Density, by material and method

### Cs2Mn(SeO4)2·6H2O (P21/c)
| source | value | notes |
|---|---|---|
| r²SCAN+U | 3.03 g/cm³ | calculated |
| expt. | 3.008 g/cm³ | single crystal, 293 K |

### CdCl2-type NiI2
| source | value | notes |
|---|---|---|
| r²SCAN | 5.56 g/cm³ | calculated |
| r²SCAN+rVV10 | 5.92 g/cm³ | calculated |
| rev-vdW-DF2 | 6.172 g/cm³ | calculated |
| r²SCAN+U+rVV10 | 5.79 g/cm³ | calculated |
| expt. | 5.83 g/cm³ | hexagonal |
| expt. | 5.834 g/cm³ | hexagonal |
| expt. | 5.8 g/cm³ | - |

### Ca2Mn(AsO4)2·2H2O (P21/c)
| source | value | notes |
|---|---|---|
| r²SCAN+U | 3.62 g/cm³ | calculated |
| r²SCAN+U+rVV10 | 3.67 g/cm³ | calculated |
| expt. | 3.67 g/cm³ | brandtite |

### monoclinic ZrMo2O8 (C2/c)
| source | value | notes |
|---|---|---|
| vdW-DF3-opt2 | 4.93 g/cm³ | calculated |
| r²SCAN | 4.75 g/cm³ | calculated |
| GGA-PBE | 4.594 g/cm³ | calculated |
| r²SCAN+rVV10 | 4.82 g/cm³ | calculated |
| HSE | 4.74 g/cm³ | calculated |
| expt. | 4.771 g/cm³ | monoclinic, powder, X-ray density, X-ray diffraction |

### LiSm3SiS7 (P63)
| source | value | notes |
|---|---|---|
| HSE | 4.75 g/cm³ | calculated |
| r²SCAN+rVV10 | 4.78 g/cm³ | calculated |
| expt. | 4.8 g/cm³ | hexagonal, calculated from lattice parameters |

### orthorhombic CsPbBr3 (Pnma)
| source | value | notes |
|---|---|---|
| GGA-PBEsol | 5.245 g/cm³ | calculated |
| r²SCAN | 5.005 g/cm³ | calculated |
| r²SCAN+rVV10 | 4.92 g/cm³ | calculated |
| GGA-PBE | 4.76 g/cm³ | calculated |
| HSE | 4.87 g/cm³ | calculated |
| expt. | 4.86 g/cm³ | orthorhombic |

### maucherite (Ni11As8)
| source | value | notes |
|---|---|---|
| r²SCAN | 8.16 g/cm³ | calculated |
| expt. | 8.0343 g/cm³ | maucherite (tetragonal), 298 K, X-ray diffraction |
| expt. | 8 g/cm³ | maucherite, natural mineral |
| expt. | 8.02 g/cm³ | maucherite, calculated from X-ray cell |
| expt. | 8.03 g/cm³ | maucherite, calculated from X-ray cell |

### EuNi2P2 (I4/mmm)
| source | value | notes |
|---|---|---|
| GGA-PBE | 7.44 g/cm³ | calculated |
| r²SCAN | 7.52 g/cm³ | calculated |
| expt. | 7.49 g/cm³ | ThCr2Si2 type, X-ray density, X-ray diffraction |

### B20 ReSi
| source | value | notes |
|---|---|---|
| r²SCAN | 13.13 g/cm³ | calculated |
| GGA-PBEsol | 13.17 g/cm³ | calculated |
| GGA-PBE | 12.89 g/cm³ | calculated |
| expt. | 13.077 g/cm³ | X-ray |
| expt. | 13.1 g/cm³ | FeSi type (B20), X-ray |
| expt. | 13.04 g/cm³ | X-ray |

### NbBe2 (Fd-3m)
| source | value | notes |
|---|---|---|
| GGA-PBE | 5.29 g/cm³ | calculated |
| r²SCAN | 5.29 g/cm³ | calculated |
| r²SCAN+rVV10 | 5.31 g/cm³ | calculated |
| expt. | 5.279 g/cm³ | X-ray density |

### Er3Fe5O12 (Ia-3d)
| source | value | notes |
|---|---|---|
| r²SCAN | 6.99 g/cm³ | calculated |
| expt. | 6.86 g/cm³ | garnet, X-ray density |
| expt. | 6.87 g/cm³ | garnet, X-ray density |
| expt. | 6.859 g/cm³ | garnet, theoretical density from lattice constant |

### wurtz-stannite Cu2MgSiS4
| source | value | notes |
|---|---|---|
| r²SCAN+U | 3.39 g/cm³ | calculated |
| r²SCAN+rVV10 | 3.46 g/cm³ | calculated |
| HSE | 3.37 g/cm³ | calculated |
| GGA-PBE | 3.35 g/cm³ | calculated |
| r²SCAN | 3.43 g/cm³ | calculated |
| expt. | 3.392 g/cm³ | orthorhombic, from X-ray cell |

### parahopeite (Zn3(PO4)2·4H2O)
| source | value | notes |
|---|---|---|
| r²SCAN | 3.31 g/cm³ | calculated |
| expt. | 3.31 g/cm³ | parahopeite, single crystal |
| expt. | 3.32 g/cm³ | parahopeite, X-ray density |
| expt. | 3.3 g/cm³ | parahopeite |

### monoclinic CuF2
| source | value | notes |
|---|---|---|
| GGA-PBE | 4.602 g/cm³ | calculated |
| r²SCAN | 4.9 g/cm³ | calculated |
| r²SCAN+rVV10 | 4.98 g/cm³ | calculated |
| GGA-PBEsol | 4.9 g/cm³ | calculated |
| HSE | 4.75 g/cm³ | calculated |
| expt. | 4.85 g/cm³ | - |

### chalcopyrite TlCuS2
| source | value | notes |
|---|---|---|
| HSE | 6.17 g/cm³ | calculated |
| r²SCAN | 6.19 g/cm³ | calculated |
| GGA-PBE | 5.98 g/cm³ | calculated |
| r²SCAN+rVV10 | 6.28 g/cm³ | calculated |
| r²SCANh | 6.24 g/cm³ | calculated |
| expt. | 6.32 g/cm³ | chalcopyrite |
| expt. | 6.13 g/cm³ | chalcopyrite, 298 K |

### FeNiPt2 (P4/mmm)
| source | value | notes |
|---|---|---|
| r²SCAN+rVV10 | 15.66 g/cm³ | calculated |
| GGA-PBE | 15.24 g/cm³ | calculated |
| r²SCAN | 15.49 g/cm³ | calculated |
| GGA-PBEsol | 15.9 g/cm³ | calculated |
| expt. | 15.39 g/cm³ | ferronickelplatinum, calculated from X-ray cell |